Calculated properties

formula & case & functional & remark & result \\
\hline
gas-phase dissociative ionization e⁻ + GaF3(py) → GaF2(py)⁺ + F + 2 e⁻ & py: pyridine & B2GP-PLYP-D3(BJ)//ωB97X-D3(BJ) & not checked against measurements & thermochemical threshold at 0 K 12.03 eV \\
an isolated pair of neutral Mg and K atoms & lowest electronic state found, relative to the separate atoms & scalar-relativistic LDA & not checked against measurements & interaction potential at an internuclear distance of 2.6 Å 0.708 eV; interaction potential at an internuclear distance of 2.8 Å 0.299 eV; interaction potential at an internuclear distance of 3 Å 0.039 eV; interaction potential at an internuclear distance of 3.25 Å -0.140 eV; interaction potential at an internuclear distance of 3.5 Å -0.218 eV \\
bare amorphous Al2O3 & Si atom (in SiH3; bonded to 3 H, and to O of the surface) of reacted SiH4 (split into SiH3 (on O) and H (on Al)), coverage 0.90 per nm² & PBEsol ΔSCF on r2SCAN+rVV10 geometries & its lab check passed, but had no case like this; one small patch, and a learned potential made the glass; other products may be lower & Si 2p3/2 XPS binding energy referred to the vacuum level of the surface before adsorption and calibrated to a single measured peak 107.24 eV \\
amorphous phase of In-Ga-Zn-O with 10:1:1 cation stoichiometry & O atom (bonded to 3 In and 1 Ga; 2.83 Å from the defect) at interstitial H (charge -1; as a hydroxyl; nearest metals In at 2.6 Å, Ga at 2.7 Å, In at 2.7 Å, In at 3.1 Å and Zn at 3.2 Å) & r2SCAN & not checked against measurements; a learned potential made the glass; metals trap two of the electrons, and in HSE06 such forms are almost never as stable as charge +1; includes a lasting rearrangement of the glass; without the cell's charged background, about 0.2 eV higher per unit of positive charge; with the core hole its sign may differ & O 1s BE shift (initial state only) vs. mean O BE of the defect-free film 0.17 eV; initial-state chemical shift of the O 1s XPS binding energy from the same atom's defect-free value 0.12 eV \\
extra Sr atom in organosilicate low-k glass (SiCOH) with one methyl group bonded to each Si & charge +2, Fermi level at mid-gap, mean over cells' lowest sites & DD-PBE0 on r2SCAN geometries & not checked against measurements; the glass is a bond-switching model & incorporation energy relative to an isolated Sr atom -3.39 eV \\
gaseous Mn(MeCp)(CO) & name: carbonyl(methylcyclopentadienyl)manganese & binary-encounter-Bethe (BEB) theory on Hartree-Fock orbitals with an ωB97M-V threshold & not checked against measurements; Hartree-Fock's electronic state may differ from DFT's & Maxwellian electron-impact ionization rate coefficient at T$_e$ = 2 eV 1e-15 m³/s; Maxwellian electron-impact ionization rate coefficient at T$_e$ = 3 eV 5.6e-15 m³/s; Maxwellian electron-impact ionization rate coefficient at T$_e$ = 5 eV 2.8e-14 m³/s; Maxwellian electron-impact ionization rate coefficient at T$_e$ = 10 eV 1.3e-13 m³/s \\
tetragonal (P42/nmc) HfO$_2$ co-doped with 6.25 at.% Sc and 6.25 at.% Ta (cation basis) & stress-free, one quasi-random Hf28Sc2Ta2O64 cell & r2SCAN+rVV10 & - & cell volume per cation 32.92 Å^3 \\
cassiterite (stannic oxide) & Fe-on-Sn substitution (FeSn), charge -1, spin 5/2, about D2h symmetry, nucleus: Sn with 6 O at 2.03 to 2.08 Å, 3.69 Å from the atom with the most spin, mean of 8 alike & DD-PBE0 on HSE06 geometries & - & Voronoi atomic spin population ρ 0.003 electrons \\
indium gallium oxide (amorphous, 2 In per 1 Ga) & O atom (neighbours Ga at 1.90 Å (which has 5 O), In at 2.03 Å (4 O), In at 2.04 Å (5 O)), defect-free, quenched sample 1 & r2SCAN & not checked against measurements; a learned potential made the glass & O 1s BE shift (initial state only) vs. mean O BE of the defect-free film -0.13 eV \\
indium gallium oxide (amorphous, 1 In per 2 Ga) & In atom (bonded to 4 O and 1 H; to 5 O without the defect; 1.98 Å from the defect) at an O vacancy holding one H (charge +1; as H on metal; the missing O was bonded to 4 In; nearest metals In at 2.1 Å, In at 2.2 Å, In at 2.3 Å, Ga at 3.3 Å and In at 3.6 Å) & HSE06 on r2SCAN geometries & such values missed their lab check, which had only other elements; a learned potential made the glass & ¹¹⁵In nuclear quadrupole coupling constant (C_Q) -393 MHz \\
polar orthorhombic (Pca21) ZrO2 with Si on 6.25% of the cation sites & clamped to the polar phase's (111) plane at -1% biaxial strain, in its own lowest orientation, one quasi-random Zr30Si2O64 cell & PBEsol & not checked against measurements & film energy relative to the polar orthorhombic phase (Pca2_1) film 0.0 meV per formula unit \\
dissociation of adsorbed SiBrCH₃ into SiCH₃* and Br* on Si-terminated NbSi₂(101̄2) & - & RPBE//rev-vdW-DF2 & not checked against measurements & energy change of the surface reaction, each species adsorbed on its own -0.83 eV \\
H absorbed interstitially just under the Si-terminated (112) surface of MoSi$_2$ (tetragonal) & the most weakly bound atom of an adsorbed layer of 9.7 H atoms/nm² (8 per cell), with the others left on the surface, most stable site up to 2.15 Å deep & rev-vdW-DF2 & - & lowest of three vibrational eigenfrequencies with only the H atom free to move 707 1/cm; median of the three hydrogen vibration frequencies in the rigid-lattice approximation 1047 1/cm; ν$_{max}$(H) (highest of 3 modes, fixed host) 1311 1/cm \\
amorphous In-Ga-Zn oxide (In:Ga:Zn = 1:3:2) & O atom (bonded to 2 Ga and 1 Zn at 1.84 to 2.05 Å), defect-free, quenched sample 4 & HSE06 on r2SCAN geometries & such values missed their lab check; a learned potential made the glass & ¹⁷O QCC (C_Q) 6.64 MHz \\
Mo(110) (clean surface) & ordered monolayer of the alkyne C6H10 (R-C≡CH → RCC* + ½ H2, R = butyl), 4.77 molecules per nm², 1 per cell & r2SCAN+rVV10 on rev-vdW-DF2 geometries & this kind of calculation missed its lab check; such changes were mostly too negative & Φ$_{coated}$ − Φ$_{uncoated}$ -0.92 eV \\
the reaction BH2OC(CF3)(CHC(CF3)(O))* → BHOC(CF3)(CHC(CF3)(O))* + H* on Ru(0001) & - & optB88-vdW//rev-vdW-DF2 & the same calculation in rev-vdW-DF2 missed its lab check; DFT didn't follow the whole path & activation energy (E$_a$) relative to the adsorbed reactant state 0.09 eV; apparent activation energy relative to the gas-phase reactant -2.96 eV \\